Ti₆In₂N (space group P3̄m1), at 3 GPa by HSE => mean density of states in a window of roughly ±0.2 eV centred on EF 0.806 states/eV per atom